{"formula": "amorphous Ga2O3", "case": "O atom (bonded to 3 Ga; 2.84 Å from the defect) at interstitial H (charge +1; as a hydroxyl; nearest metals Ga at 2.4 Å, Ga at 2.5 Å, Ga at 2.5 Å, Ga at 2.7 Å and Ga at 2.8 Å)", "xc": "r2SCAN", "remark": "not checked against measurements; a learned potential made the glass; without the cell's charged background, about 0.2 eV higher per unit of positive charge; with the core hole its sign may differ", "initial-state oxygen 1s core-electron binding energy minus its mean value in the film without defects [eV]": -0.08, "O 1s binding energy shift in the initial-state approximation, relative to the same atom without the defect [eV]": -0.07}